gas-phase dissociative attachment (e + LaCl3(C2H4) → C2H4 + LaCl3⁻) | PBE0-D3(BJ)//ωB97X-D3(BJ) (remark: not checked against measurements) | thermochemical threshold at 0 K -0.79 eV